Calculated properties

Crystal & System & Theory & Remark & Result \\
\hline
gas-phase reaction Mo(CO)5(NMe3) → Mo(CO)5 + NMe3 & - & r2SCAN-D4//PBE0-D3(BJ) & this method missed its lab check & bond dissociation enthalpy, ΔH_298 127.5 kJ mol⁻¹ \\
gas-phase reaction BMe2(NMe2) → BMe2 + NMe2 & - & ωB97M(2)//PBE0-D3(BJ) & not checked against measurements & bond dissociation enthalpy, ΔH_298 524.4 kJ mol⁻¹ \\
the gas-phase reaction Fe(CO)4(CNMe) → Fe(CO)4 + CNMe & CNMe: methyl isocyanide & PBE0-D3(BJ) & this method missed its lab check; a ground state's spin is unsure & bond dissociation enthalpy, ΔH_298 176.6 kJ mol⁻¹; entropy change of the reaction at 298 K and 1 bar 168 J/(mol K) \\
gas-phase reaction ZrCl(OiPr)3 → ZrCl(OiPr)2 + OiPr & - & ωB97M(2)//PBE0-D3(BJ) & not checked against measurements & bond dissociation enthalpy, ΔH_298 488.1 kJ mol⁻¹ \\
gas-phase reaction BMe3(OH2) → BMe3 + H2O & - & r2SCAN-D4//PBE0-D3(BJ) & this method missed its lab check & bond dissociation enthalpy, ΔH_298 9.1 kJ mol⁻¹ \\
gas-phase reaction WOCl4(PMe3) → WOCl4 + PMe3 & - & PBE0-D3(BJ) & this method missed its lab check & bond dissociation enthalpy, ΔH_298 107.0 kJ mol⁻¹; entropy change of the reaction at 298 K and 1 bar 162 J/(mol K) \\
gas-phase reaction Co(iPr-amd)2 → Co(iPr-amd) + iPr-amd & iPr-amd: N,N'-diisopropylacetamidinato & r2SCAN-D4//PBE0-D3(BJ) & not checked against measurements & bond dissociation enthalpy, ΔH_298 396.4 kJ mol⁻¹ \\
the gas-phase reaction SnMe3(iPr-amd) → SnMe3 + iPr-amd & iPr-amd: N,N'-diisopropylacetamidinato & ωB97M-V//PBE0-D3(BJ) & not checked against measurements & bond dissociation enthalpy, ΔH_298 306.3 kJ mol⁻¹; reaction free energy at 298 K and 1 bar 244 kJ mol⁻¹; reaction free energy at 500 K and 1 bar 200 kJ mol⁻¹; reaction free energy at 700 K and 1 bar 158 kJ mol⁻¹ \\
gas-phase reaction Mg(OAc)2 → Mg(OAc) + OAc & - & ωB97M-V//PBE0-D3(BJ) & not checked against measurements & bond dissociation enthalpy, ΔH_298 551.7 kJ mol⁻¹; reaction free energy at 298 K and 1 bar 491 kJ mol⁻¹; reaction free energy at 500 K and 1 bar 448 kJ mol⁻¹; reaction free energy at 700 K and 1 bar 405 kJ mol⁻¹ \\
gas-phase reaction ZnCl(acac) → Zn(acac) + Cl & acac: acetylacetonato & ωB97M-V//PBE0-D3(BJ) & - & bond dissociation enthalpy, ΔH_298 451.1 kJ mol⁻¹; reaction free energy at 298 K and 1 bar 411 kJ mol⁻¹; reaction free energy at 500 K and 1 bar 382 kJ mol⁻¹; reaction free energy at 700 K and 1 bar 353 kJ mol⁻¹ \\
gas-phase reaction Mo(C2Me2)(CO)5 → Mo(C2Me2)(CO)4 + CO & C2Me2: 2-butyne & ωB97M(2)//PBE0-D3(BJ) & this method missed its lab check & bond dissociation enthalpy, ΔH_298 97.1 kJ mol⁻¹ \\
the gas-phase reaction V(tBu)4 → V(tBu)3 + tBu & - & ωB97M-V//PBE0-D3(BJ) & - & bond dissociation enthalpy, ΔH_298 140.3 kJ mol⁻¹; reaction free energy at 298 K and 1 bar 69 kJ mol⁻¹; reaction free energy at 500 K and 1 bar 24 kJ mol⁻¹; reaction free energy at 700 K and 1 bar -19 kJ mol⁻¹ \\
gas-phase reaction Ni(acac)2 → Ni(acac) + acac & acac: acetylacetonato & CCSD(T)//PBE0-D3(BJ) & not checked against measurements; a ground state's spin is unsure & bond dissociation enthalpy, ΔH_298 380.6 kJ mol⁻¹ \\
gas-phase reaction Cu(Me-amd) → Cu + Me-amd & Me-amd: N,N'-dimethylacetamidinato & ωB97M(2)//PBE0-D3(BJ) & not checked against measurements & bond dissociation enthalpy, ΔH_298 272.9 kJ mol⁻¹ \\
gas-phase reaction SnCl3(hmds) → SnCl3 + hmds & hmds: bis(trimethylsilyl)amido & PBE0-D3(BJ) & not checked against measurements & bond dissociation enthalpy, ΔH_298 314.6 kJ mol⁻¹; entropy change of the reaction at 298 K and 1 bar 219 J/(mol K) \\
gas-phase reaction CuCl(SMe2) → CuCl + Me2S & - & r2SCAN-D4//PBE0-D3(BJ) & this method missed its lab check & bond dissociation enthalpy, ΔH_298 197.9 kJ mol⁻¹ \\